With DFT-PBEsol, we obtain for rocksalt DyS (remark: not the ground state) a lattice constant a of 5.505 Å, a density of 7.747 g/cm³, a mean distance to the nearest neighbour of 2.752 Å and a shortest distance between two atoms of 2.752 Å. Experimentally, DyS (Fm-3m) has a = 5.49 Å (cubic).
With mBEEF, we obtain for Ta on the In site in Nb₃In (Pm-3n, #223) (1 out of 8) a density of states within about 0.4 eV of the Fermi level of 1.133 states/eV per atom.
Calculations on CuHg₂GaTe₄ (I-42m, #121) with r2SCANh yield a theoretical band gap of 0.5 eV.
With DFT-PBEsol, we obtain for a neutral interstitial Cu atom in CsNbP₂O₈ (C2/m, #12) (36-atom simulation cell) (remark: doubtful) a net spin moment of the cell of 1 μB.
With OFR2, we obtain for the (100) Nb₂In₅ surface (P4/mbm, #127) (d_slab = 10.0 Å) a density of states within about 0.2 eV of the Fermi level of 0.834 states/eV per atom.
With DFT (LDA), we obtain for L12 Pt₃In a density of states within about 0.4 eV of the Fermi level of 0.651 states/eV per atom.
Calculations on Pt on the Au site (next to 3 Au) in La₂Au₃Cu (Pmm2, #25) (1 out of 12) with SG4 yield a density of states within about 0.4 eV of the Fermi level of 0.682 states/eV per atom.
Calculations on the (100) BaCoTe₂O₈ surface (C2/m, #12) (d_slab = 8.4 Å) with DFT-r2SCAN yield an ionization potential of 6.1 eV.
With DFT-HSE06, we obtain for AgZnGaTe₃ (P1, #1) a lattice constant a of 4.365 Å, a lattice constant b of 6.322 Å, a lattice constant c of 7.624 Å, a density of 5.716 g/cm³, a mean distance to the nearest neighbour of 2.650 Å and a mean distance from Ga to its 4 nearest neighbours of 2.653 Å.
Calculations on N on the O site (next to 2 Ca and 2 Hf) in orthorhombic CaHfO₃ (Pnma, #62) (1 out of 24) with DFT-r2SCAN yield a net spin moment of the cell of 1 μB and a largest spin moment on one atom of 0.703 μB.
With rev-vdW-DF2, we obtain for Ga₈Te₅Se₃ (Pm, #6) (remark: doubtful: the gap is so narrow that the bands may be inverted) a hole mass (harmonic mean over directions) of 0.137 m_e.
With DFT-HSE06, we obtain for ScHf2Zr4Ti (P4/mmm) a density of states within about 0.4 eV of the Fermi level of 1.080 states/eV per atom.
Calculations on a film with its surfaces parallel to the (11-20) planes of CdInPSe (approximately 8 Å thick, indexed in the unit cell of the ordered structure) with TASK yield a theoretical smallest direct gap of 2.469 eV.
Calculations on the (110) surface of NiAu4Ag (P4/mmm) (8.1 Å film) with DFT-PBEsol yield a surface energy of 1.4 J/m2.
With r2SCAN+D3(BJ)-ATM, we obtain for the (010) Ag₂Cu₇Al₃ surface (Imm2, #44) (d_slab = 5.5 Å) a surface energy of 2.1 J/m2.
With r2SCAN+D4, we obtain for an atomically thin sheet of At₂Br an electron affinity of 4.8 eV.
Calculations on Cs₃RbNa₂As₂ (P3m1, #156) with DFT (LDA) (remark: doubtful: it includes the strain energy of another functional's geometry) yield a formation energy of -0.4 eV/atom.
With DFT-r2SCAN, we obtain for Ru₆ZnSi₅ (C2/m, #12) a lattice constant a of 7.157 Å, a lattice constant b of 12.38 Å and a lattice constant c of 4.122 Å.
Calculations on the (010) surface of LaN2 (C2/c) (6.1 Å film) with DFT-r2SCAN yield a work function of 2.2 eV.
Calculations on ScGe2TaO8 (I-4m2) with DFT-PBEsol yield a mean electronic relative permittivity of 4.755, a long-wavelength refractive index (mean over directions) of 2.181 and a birefringence (extraordinary less ordinary index) of 0.132.
With DFT-PBEsol, we obtain for the (11-20) GaSiO₃ surface (P-31m, #162) (d_slab = 9.4 Å) an ionization potential of 7.4 eV.
With DFT-HSE06, we obtain for CsNa2Bi (Fm-3m) a theoretical smallest direct gap of 0.538 eV.
With DFT-r2SCAN, we obtain for Ba substituting for Ca in cubic antiperovskite Ca3GeO (Pm-3m) (1 in 21) a substitution energy of 1.0 eV.
Calculations on Pd₅AgSn₃ (P6₃/mcm, #193) with HSE12s yield a theoretical band gap of 0.0 eV.
Calculations on the (110) FePd₂Au surface (P4/mmm, #123) (d_slab = 3.9 Å) with PBEsol+SOC yield a density of states within about 0.2 eV of the Fermi level of 0.900 states/eV per atom, a largest spin moment on one atom of 3.168 μB and a largest orbital moment on one atom, in size of 0.057 μB.
With DFT-r2SCAN, we obtain for a film with its surfaces parallel to the (11-20) planes of PtAu₃ (~7 Å thick ({110} of the parent cubic lattice), outermost Au replaced by Ni) a magnetic moment of 0.3 μB/atom.
With r2SCAN+D3(BJ), we obtain for N substituting for S (next to 2 Mo and 1 Nb) in NbMo3S3Se5 (Cm) (1 in 6) (remark: doubtful: the average over energy may be far from the value at the Fermi level itself, and can even change the other way) a density of states within about 0.4 eV of the Fermi level of 0.309 states/eV per atom.
Calculations on the (11-20) surface of Hf2S (P-3m1) (8.5 Å film) with HISS+SOC yield a density of states within about 0.2 eV of the Fermi level of 0.360 states/eV per atom.
Calculations on a neutral vacancy on the Si sublattice in ZrRu₂Si₂ (I4/mmm, #139) (25-atom simulation cell) with r2SCAN+D3(BJ)-ATM yield a density of states within about 0.4 eV of the Fermi level of 0.482 states/eV per atom.
Calculations on Pb on the Ge site in stannite-type Cu₂ZnGeS₄ (1 out of 4) with DFT-r2SCAN yield a lattice constant a of 5.328 Å, a lattice constant c of 10.72 Å, a mean distance from the doped site to its 4 nearest neighbours of 2.534 Å and a change in volume per atom of 2.751 %.
With DFT-HSE06, we obtain for the (110) Sr₂MgSn surface (Fm-3m, #225) (d_slab = 8.5 Å) (remark: doubtful: it includes the strain energy of another functional's geometry) a surface energy of 0.6 J/m2.
Calculations on the (010) surface of InSb2Se (P-1) (7.0 Å film) with DFT-PBEsol yield a theoretical smallest direct gap of 0.685 eV.